[G0W0@r2SCAN] Cd3SbI3 (space group Amm2), start: r²SCAN: least direct gap by G0W0 from r2SCAN = 1.74 eV, excess of the least direct gap over the band gap by G0W0 from r2SCAN = 0.00 eV
[G0W0@r2SCAN] BeNaP (space group P4/nmm), start: r²SCAN: least direct gap by G0W0 from r2SCAN = 2.78 eV, excess of the least direct gap over the band gap by G0W0 from r2SCAN = 0.07 eV
[G0W0@r2SCAN] Li7N2Br (space group R-3m), start: r²SCAN: least direct gap by G0W0 from r2SCAN = 2.99 eV, excess of the least direct gap over the band gap by G0W0 from r2SCAN = 0.06 eV
[G0W0@r2SCAN] GaInRb2H4 (space group Pmma), start: r²SCAN: least direct gap by G0W0 from r2SCAN = 1.59 eV, excess of the least direct gap over the band gap by G0W0 from r2SCAN = 0.00 eV
[G0W0@r2SCAN] Hg3BiSe4Br (space group P6_3mc), start: r²SCAN: least direct gap by G0W0 from r2SCAN = 2.18 eV, excess of the least direct gap over the band gap by G0W0 from r2SCAN = 0.16 eV
[G0W0@r2SCAN] strontium gallium tantalate (space group I4/m), start: r²SCAN: least direct gap by G0W0 from r2SCAN = 6.30 eV, excess of the least direct gap over the band gap by G0W0 from r2SCAN = 0.00 eV
[G0W0@r2SCAN] BiCaK (space group P4/nmm), start: r²SCAN: least direct gap by G0W0 from r2SCAN = 2.05 eV, excess of the least direct gap over the band gap by G0W0 from r2SCAN = 0.14 eV
[G0W0@r2SCAN] Mg2TiO4 (space group P4122), start: r²SCAN: least direct gap by G0W0 from r2SCAN = 6.08 eV, excess of the least direct gap over the band gap by G0W0 from r2SCAN = 0.00 eV